Computed values

We ran DFT-PBEsol on W substituting for Cr (13-fold site) in Cr3Ru (P4/mmm) (1 in 24) and found that its lattice constant a is 2.854 Å, its lattice constant c is 5.882 Å, its mean distance from the doped site to its 13 nearest neighbours is 2.678 Å and its change in volume per atom is 1.351 %.